crystal; space group; system; functional; remark; result
SrPdPt2O6; Cmmm; -; PBEsol+DMFT; -; "maximum long-time d-shell magnetic moment in the paramagnetic phase 0.026 Bohr magnetons; max. d-shell μ_inst 0.847 Bohr magnetons"
Co2NiAl intermetallic; P4/mmm, #123; -; PBEsol+DMFT; -; "maximum long-time d-shell magnetic moment in the paramagnetic phase 0.837 Bohr magnetons; max. d-shell μ_inst 1.582 Bohr magnetons; mass enhancement m*/m 2.287"
TaOsRh2 intermetallic; P4/mmm, #123; -; PBEsol+DMFT; -; "maximum long-time d-shell magnetic moment in the paramagnetic phase 0.045 Bohr magnetons; max. d-shell μ_inst 1.266 Bohr magnetons; mass enhancement m*/m 1.049"
CaNiS2 (calcium nickel sulfide); Cmcm, #63; -; PBEsol+DMFT; -; "maximum long-time d-shell magnetic moment in the paramagnetic phase 0.151 Bohr magnetons; max. d-shell μ_inst 0.956 Bohr magnetons; mass enhancement m*/m 1.409"
RhPt2Zn intermetallic; C2/m, #12; -; PBEsol+DMFT; -; "maximum long-time d-shell magnetic moment in the paramagnetic phase 0.114 Bohr magnetons; max. d-shell μ_inst 1.240 Bohr magnetons; mass enhancement m*/m 1.097"
ZrNbN2 (zirconium niobium nitride); Pmmn, #59; -; PBEsol+DMFT; -; "maximum long-time d-shell magnetic moment in the paramagnetic phase 0.083 Bohr magnetons; max. d-shell μ_inst 1.605 Bohr magnetons; mass enhancement m*/m 1.077"
HfTiCN; I41md; on the lattice of HfZrCN; PBEsol+DMFT; -; "maximum long-time d-shell magnetic moment in the paramagnetic phase 0.081 Bohr magnetons; max. d-shell μ_inst 1.486 Bohr magnetons; mass enhancement m*/m 1.136"
BaCuO2 (barium copper oxide); Cmmm, #65; -; PBEsol+DMFT; -; "maximum long-time d-shell magnetic moment in the paramagnetic phase 0.099 Bohr magnetons; max. d-shell μ_inst 0.674 Bohr magnetons; mass enhancement m*/m 1.223"
Sr2Rh3Zn intermetallic; R-3m, #166; -; PBEsol+DMFT; -; "maximum long-time d-shell magnetic moment in the paramagnetic phase 0.115 Bohr magnetons; max. d-shell μ_inst 1.072 Bohr magnetons; mass enhancement m*/m 1.222"
NiS2 (nickel sulfide); Pa-3, #205; on the lattice of AgS2; PBEsol+DMFT; -; "maximum long-time d-shell magnetic moment in the paramagnetic phase 0.800 Bohr magnetons; max. d-shell μ_inst 1.222 Bohr magnetons; mass enhancement m*/m 2.630"
HfVN2 (hafnium vanadium nitride); I41/amd, #141; -; PBEsol+DMFT; not the ground state; "maximum long-time d-shell magnetic moment in the paramagnetic phase 2.429 Bohr magnetons; max. d-shell μ_inst 2.693 Bohr magnetons"
Co3Cu intermetallic; Immm, #71; -; PBEsol+DMFT; -; "maximum long-time d-shell magnetic moment in the paramagnetic phase 1.085 Bohr magnetons; max. d-shell μ_inst 1.685 Bohr magnetons; mass enhancement m*/m 3.110"
TiPtS2Se2; P-3m1, #164; -; PBEsol+DMFT; -; "maximum long-time d-shell magnetic moment in the paramagnetic phase 0.034 Bohr magnetons; max. d-shell μ_inst 1.470 Bohr magnetons; mass enhancement m*/m 1.103"
V6SiAs; Pm-3; -; PBEsol+DMFT; -; "maximum long-time d-shell magnetic moment in the paramagnetic phase 0.205 Bohr magnetons; max. d-shell μ_inst 1.864 Bohr magnetons; mass enhancement m*/m 1.273"
PtNi3 intermetallic; R-3m, #166; +4.5% shear strain between [1-100] and [0001]; PBEsol+DMFT; -; "maximum long-time d-shell magnetic moment in the paramagnetic phase 0.435 Bohr magnetons; max. d-shell μ_inst 1.057 Bohr magnetons; mass enhancement m*/m 2.551"
ZrTiSi4 (zirconium titanium silicide); Amm2, #38; -; PBEsol+DMFT; -; "maximum long-time d-shell magnetic moment in the paramagnetic phase 0.082 Bohr magnetons; max. d-shell μ_inst 1.626 Bohr magnetons; mass enhancement m*/m 1.062"